First-principles data

Formula  Space group  Case  Method  Remark  Result
GdTe2  P4/nmm  (100) surface, 4.4 Å thick film  DFT-r2SCAN  doubtful  density of electronic states g(E) within roughly 0.2 eV on either side of the Fermi level 0.371 states/eV per atom; spin polarisation of the electronic states near the Fermi level -15.02 %
PtCoGe  P3m1  (11-20) surface, 4.0 Å film  DFT-r2SCAN  -  density of electronic states g(E) within roughly 0.2 eV on either side of the Fermi level 0.405 states/eV per atom; spin polarisation of the electronic states near the Fermi level -12.43 %; maximum local spin moment 2.052 μB
Pd2PtGe2  Cmc21  (010) surface, 13.6 Å film  rev-vdW-DF2  -  density of electronic states g(E) within roughly 0.2 eV on either side of the Fermi level 0.264 states/eV per atom
SnNiMn  F-43m  (110) surface, 10.2 Å thick film  DFT-r2SCAN  -  density of electronic states g(E) within roughly 0.2 eV on either side of the Fermi level 0.477 states/eV per atom; maximum local spin moment 4.135 μB
FeAuZn  P4/nmm  (001) surface, 9.5 Å film  DFT-HSE06  -  density of electronic states g(E) within roughly 0.2 eV on either side of the Fermi level 0.256 states/eV per atom; spin polarisation of the electronic states near the Fermi level -22.25 %; maximum local spin moment 3.095 μB
MoReS3Se  P2/m  sheet, 3 layers  DFT-r2SCAN  -  density of electronic states g(E) within roughly 0.2 eV on either side of the Fermi level 0.485 states/eV per atom
RhSrBaGe  R3m  (11-20) surface, 6.5 Å thick film  DFT-r2SCAN  -  density of electronic states g(E) within roughly 0.2 eV on either side of the Fermi level 0.775 states/eV per atom
RhTaSi  Pnma  (100) surface, 9.5 Å thick film  r2SCAN+D3(BJ)  -  density of electronic states g(E) within roughly 0.2 eV on either side of the Fermi level 0.354 states/eV per atom
AgPt4  R-3m  (0001) surface, 11.6 Å thick film  optPBE-vdW  -  density of electronic states g(E) within roughly 0.2 eV on either side of the Fermi level 1.748 states/eV per atom
SnNb2  I4/mmm  (001) surface, 4.5 Å thick film  r2SCAN+SOC  -  density of electronic states g(E) within roughly 0.2 eV on either side of the Fermi level 1.213 states/eV per atom
AuCuO2  P6_3/mmc  -  optPBE-vdW  -  density of electronic states g(E) within roughly 0.2 eV on either side of the Fermi level 0.790 states/eV per atom; spin polarisation of the electronic states near the Fermi level 9.35 %; maximum local spin moment 0.524 μB
Sr8Ca  I4/mmm  (001) surface, 11.8 Å film  HISS  -  density of electronic states g(E) within roughly 0.2 eV on either side of the Fermi level 1.114 states/eV per atom
Zr6CN2  P-31m  (10-10) surface, 4.9 Å film  DFT-r2SCAN  -  density of electronic states g(E) within roughly 0.2 eV on either side of the Fermi level 0.819 states/eV per atom
GaMnGe  I4/mmm  (001) surface, 5.7 Å thick film  DFT-PBEsol  -  density of electronic states g(E) within roughly 0.2 eV on either side of the Fermi level 0.768 states/eV per atom; spin polarisation of the electronic states near the Fermi level -39.96 %; maximum local spin moment 2.172 μB
Ta3W2Mo3  Immm  (010) surface, 4.5 Å film  DFT-PBEsol  -  density of electronic states g(E) within roughly 0.2 eV on either side of the Fermi level 1.163 states/eV per atom
WV2  P-3m1  (10-10) surface, 11.0 Å thick film  DFT-r2SCAN  -  density of electronic states g(E) within roughly 0.2 eV on either side of the Fermi level 1.201 states/eV per atom
CuYbAs2  P4/nmm  (100) surface, 7.8 Å thick film  HSEsol  -  density of electronic states g(E) within roughly 0.2 eV on either side of the Fermi level 0.370 states/eV per atom
Ti4N3  I4/mmm  (100) surface, 4.2 Å thick film  DFT-PBEsol  -  density of electronic states g(E) within roughly 0.2 eV on either side of the Fermi level 0.554 states/eV per atom
Ba2Pt2Al  R-3m  (10-11) surface, 15.0 Å film  DFT-HSE06  doubtful: the cells may differ in a second way, such as a distortion that only some of them made, so their differences needn't come from the stated change  density of electronic states g(E) within roughly 0.2 eV on either side of the Fermi level 0.523 states/eV per atom
Au6Ca2Sb  P-3m1  -  DFT-PBEsol  -  density of electronic states g(E) within roughly 0.2 eV on either side of the Fermi level 0.299 states/eV per atom; VRH shear modulus G 15.50 GPa; isotropic Young's modulus in the Voigt–Reuss–Hill (VRH) scheme 44.05 GPa; elastic stiffness coefficient c11 110.6 GPa; elastic stiffness coefficient c12 76.39 GPa; elastic stiffness coefficient c13 84.39 GPa
AlCo2Si2  P-3m1  -  DFT-PBEsol  -  density of electronic states g(E) within roughly 0.2 eV on either side of the Fermi level 0.293 states/eV per atom
B2 RuHf  -  -  DFT-r2SCAN  -  density of electronic states g(E) within roughly 0.2 eV on either side of the Fermi level 0.182 states/eV per atom; mean magnitude of the group velocity on the Fermi surface 7.856 10⁵ m/s
SnTi2  Cmcm  (001) surface, 4.4 Å thick film  BEEF-vdW  -  density of electronic states g(E) within roughly 0.2 eV on either side of the Fermi level 1.475 states/eV per atom
ordered SnSSe0.5Te0.5  Pm  sheet, 1-layer slab  rev-vdW-DF2  -  density of electronic states g(E) within roughly 0.2 eV on either side of the Fermi level 0.232 states/eV per atom